Computed values

According to DFT-r2SCAN, Rb₃KLi₂Fe₂F₁₂ (P4/nmm, no. 129) has a magnetization M of 0.00 μ_B/atom.
At the r2SCAN+U level, Hg₃MoO₆ (Ia3̄, no. 206) shows an incompressibility of 34 GPa.
According to Boltzmann equation in r2SCAN, Cs₂SnSi₃As₆ (C2/c, no. 15) (temperature: 300) has a r2SCAN BTE lattice thermal conductivity at room temperature, averaged over x, y and z of 1.37 W/m·K, a 300 K lattice thermal conductivity (LTC) in the lowest-κ direction from r2SCAN Boltzmann transport calculations of 0.36 W/m·K, a max/min LTC anisotropy at room temperature (DFT-r2SCAN + BTE) of 5.18, a mode-averaged phonon linewidth normalized by frequency at room temperature with the r2SCAN meta-GGA of 1.4 % and a relative coherence contribution to the lattice thermal conductivity at room temperature (r2SCAN) of 14 %.
According to DFT-HSE06, Ag₂CuF₈ (P2₁/c, no. 14) has a calculated smallest direct gap of 1.30 eV.
At the r2SCAN with the gap of HSE06, with independent particles level, CsGaSe₂ (C2/c, no. 15) shows a thin-film extinction coefficient (k) at λ = 193 nm of 1.58 and a film n at 193 nm of 2.21.
According to DFT-PBEsol, Ti4ON4 (I4/m) has a density of 4.94 g/cm3, an energy above the convex hull of competing phases of 33 meV/atom and a total density of states (TDOS) at E_F of 0.25 per eV per atom.
At the DFT-PBEsol level, the (110) surface plane of MoTc₂Si (P4/mmm, no. 123) shows a work function Φ of 4.69 eV.
According to r2SCAN+U, copper(II) gallate (CuGa₂O₄) (I4₁/amd, no. 141) has a density of 6.20 g/cm3 and an energy above the convex hull of competing phases of 51 meV/atom. Experiment gives CuGa2O4 (spinel, Fd-3m) a density of 6.17 g/cm³ (X-ray density).